DFT results

Q: What does DFT (PBEsol) give for ordered Sc₀.₂In₀.₄Al₀.₂Ga₀.₂N (No. 8)?
A: The cell volume per atom is 13.2 Å^3/atom.

Task: estimate the SevenNet-l3i5 (machine-learned potential) result for AgGaSO (No. 24).
Answer: cell volume per atom 17.9 Å^3/atom

Task: estimate the PET-OMat-S (machine-learned potential) result for CaAg₄P₂ (No. 136).
Answer: cell volume per atom 19.0 Å^3/atom

Q: What does DFT (PBEsol) give for ordered Ga₀.₈Al₀.₂As₀.₂P₀.₈ (No. 44)?
A: The cell volume per atom is 20.6 Å^3/atom.